Calculated properties

* MgFeRh14 in No. 123: r²SCAN D(E_F) 1.05 per eV per atom
* Ra2PdO4 in I4/mmm: r²SCAN D(E_F) 0.52 per eV per atom
* La2Rh3PdSn2 in No. 156: r²SCAN D(E_F) 0.52 per eV per atom
* Ca2Cu in No. 62: r2SCAN+rVV10 D(E_F) 0.70 per eV per atom
* Sc6InP2S3 in No. 12: r²SCAN D(E_F) 0.34 per eV per atom
* Y5Rh2Ga in I4/mcm: r²SCAN D(E_F) 0.83 per eV per atom
* VMnRuRh in No. 216: r²SCAN D(E_F) 0.25 per eV per atom
* TlPa2Cl8 in No. 2: r2SCAN+rVV10 D(E_F) 0.35 per eV per atom